When a C atom (in C5H10O2; bonded to 3 H and C; one of 3 alike) of reacted tBuCOOH (turned into C6H13O2 (with CH3 from the slab, on Si)) on (101) face of alpha-cristobalite SiO2 with 2.4 O-bound trimethylsilyl groups and 2.4 OH groups per square nanometre (at a coverage of 0.61/nm²) is calculated with HSE06 ΔSCF on r²SCAN+rVV10 geometries (remark: not checked against measurements; one of several forms of this termination; other products may be lower), the core-level C 1s binding-energy shift (relative to C bonded to 3 H and C in gaseous tBuCOOH) is -0.85 eV.
When a C atom (in C5H9O2; bonded to H, O and 2 C) of reacted acetylacetone (enol) (turned into C5H9O2 (with H from the slab, on Si)) on Si(110):H with a single H on every topmost Si atom (at a coverage of 0.80/nm²) is calculated with PBEsol ΔSCF on r²SCAN+rVV10 geometries (remark: not checked against measurements; other products may be lower), the C 1s CLS (ref. C in gas-phase acacH, bonded to O and 2 C, heavy-neighbour distances 1.25, 1.43 and 1.50 Å) is -1.74 eV.
When a C atom (bonded to 3 H and C) of intact adsorbed EtCOOH on pristine W(110) (at a coverage of 0.88/nm²) is calculated with r²SCAN ΔSCF on r²SCAN+rVV10 geometries (remark: not checked against measurements), the shift in carbon 1s binding energy from that of C bonded to 3 H and C in propionic acid vapor, once the pre-adsorption surface work function is added is -1.44 eV, the initial-state part of the C 1s shift (relative to C bonded to 3 H and C in gaseous EtCOOH, after adding the adsorbate-free surface's work function) is 0.78 eV and the final-state (screening) part of the C 1s shift (relative to C bonded to 3 H and C in gaseous EtCOOH, after adding the adsorbate-free surface's work function) is -2.22 eV.
We ran RPBE ΔSCF on r²SCAN+rVV10 geometries on a C atom (in C4CrO4; bonded to O and Cr; one of 3 alike) of reacted Cr(CO)6 (split into C4CrO4 (on Ir) and 2 × CO (on Ir)) on bare Ir(111) (coverage 0.98 per nm²) (remark: not checked against measurements; other products may be lower) and found that its XPS chemical shift of C 1s vs. C bonded to O and Cr in the free Cr(CO)6 molecule, corrected by adding the adsorbate-free surface's work function is -2.71 eV.
We ran PBEsol ΔSCF on r²SCAN+rVV10 geometries on a C atom (in C6H18N3Sn; bonded to 3 H and N; C-N 1.47 Å) of the adsorbed product of the step O-H* + Sn(NMe2)4 → O-Sn(NMe2)3* + HNMe2 on hydroxylated monoclinic HfO2(001), with 7.6 bridging OH per nm² (coverage 0.95 per nm²) (remark: not checked against measurements; the product may have lower forms) and found that its C 1s CLS w.r.t. C coordinated to 3 H and 1 N in a free Sn(NMe2)4 molecule is -0.48 eV.
We ran r²SCAN ΔSCF on HSE06 geometries on a C atom (bonded to 4 Si at 1.85 to 1.97 Å; 3.7 Å from the defect's centre; 3.9 Å into the 4H-SiC from the interface at the Si face (0001) of 4H-SiC) at interstitial H (charge -1; 2.5 Å into the 4H-SiC from the interface at the Si face (0001) of 4H-SiC) in a stack of nitrided SiO2 on the 4H-SiC{0001} faces (remark: atoms' shifts narrowly missed their lab check; one small model of the interface) and found that its C 1s CLS vs. the mean BE inside defect-free 4H-SiC is -0.82 eV.
When a C atom (bonded to 3 H and N; one of 4 alike) of intact adsorbed SiMe2(NMe2)2 on a-Al2O3 functionalized with OH at 7.2 groups/nm² (at a coverage of 0.90/nm²) is calculated with r²SCAN ΔSCF on r²SCAN+rVV10 geometries (remark: not checked against measurements; one small patch, and a learned potential made the glass; the surface is metastable, as it has a lower form), the C 1s binding energy shift relative to C bonded to 3 H and one N in gas-phase SiMe2(NMe2)2 is 0.22 eV, the C 1s BE shift (initial-state only, vs. C bound to 3 H and N in (Me2N)2SiMe2 gas) is 1.18 eV and the C 1s core-level shift due to final-state relaxation (reference: carbon attached to 3 H and one N in an isolated SiMe2(NMe2)2 molecule) is -0.96 eV.
We ran PBEsol ΔSCF on r²SCAN+rVV10 geometries on a C atom (bonded to 3 H and N; one of 2 alike) of intact adsorbed 1,3-dimethylimidazol-2-ylidene on Ru(0001) fully covered with fcc-site H (at a coverage of 0.99/nm²) (remark: not checked against measurements; at best metastable, as a reacted form is lower; the hole is probably overscreened in this small cell) and found that its core-level C 1s binding-energy shift (relative to C bonded to 3 H and N in gaseous IMe, after adding the adsorbate-free surface's work function) is -0.58 eV.
When a C atom (in CH3O3S; bonded to 3 H and S) of the adsorbed product of the step OH* + MeSO3H → O3SMe* + H2O on hydroxylated (111) surface of MgO with a bridging OH coverage of 13.1 nm⁻² (at a coverage of 1.09/nm²) is calculated with HSE06 ΔSCF on r²SCAN+rVV10 geometries (remark: not checked against measurements; the product may have lower forms), the chemical shift ΔE_b of the C 1s core level relative to C with 3 H and one S as bonded neighbours in an isolated CH3SO3H molecule is -3.08 eV.
When a C atom (in C2H5; bonded to 3 H and C) of reacted GaEt3 (split into C4H10Ga (on O) and C2H5 (on Mo)) on Mo(110), with half a layer of O in threefold hollows (2×1) (coverage 0.89 per nm²) is calculated with RPBE ΔSCF on r²SCAN+rVV10 geometries (remark: not checked against measurements; other products may be lower), the C 1s binding energy plus adsorbate-free surface work function, minus the 1s binding energy of C bonded to 3 H and C in gaseous triethylgallium is -1.08 eV.
We ran PBEsol ΔSCF on r²SCAN+rVV10 geometries on a C atom (bonded to H and 2 N) of intact adsorbed imidazole on bare, unpassivated (100) TiN (at a coverage of 0.86/nm²) (remark: not checked against measurements; the hole is probably overscreened in this small cell) and found that its core-level C 1s binding-energy shift (relative to C bonded to H and 2 N in gaseous imidazole, after adding the adsorbate-free surface's work function) is -2.34 eV.
We ran PBEsol ΔSCF on r²SCAN+rVV10 geometries on a C atom (bonded to H, C and S, and to Rh of the surface; one of 2 alike) of intact adsorbed thiophene on pristine Rh(111) (at a coverage of 1.01/nm²) (remark: not checked against measurements; at best metastable, as a reacted form is lower) and found that its core-level C 1s binding-energy shift (relative to C bonded to H, C and S in gaseous thiophene, after adding the adsorbate-free surface's work function) is -0.82 eV.
When a C atom (bonded to 3 H and Al; one of 2 alike) of intact adsorbed AlMe2Cl on bare amorphous InGaZnO4 (coverage 0.86 per nm²) is calculated with r²SCAN ΔSCF on r²SCAN+rVV10 geometries (remark: not checked against measurements; one small patch, and a learned potential made the glass; at best metastable, as a reacted form is lower), the C 1s CLS (reference: C bonded to 3 H and Al in AlMe2Cl gas) is -0.91 eV, the initial-state part of the C 1s shift (relative to C bonded to 3 H and Al in gaseous AlMe2Cl) is -0.04 eV and the final-state (screening) part of the C 1s shift (relative to C bonded to 3 H and Al in gaseous AlMe2Cl) is -0.87 eV.